Calculated properties

BiCuSeO (P4/nmm) (+0.75% biaxial strain in the (001) plane) was studied in HSE06, where its calculated E_g^dir equals 1.310 eV.

Within LDA, silver rhodium copper silicide (AgRhCuSi) (F-43m) is found to have a formation energy per atom of -0.14 eV atom⁻¹.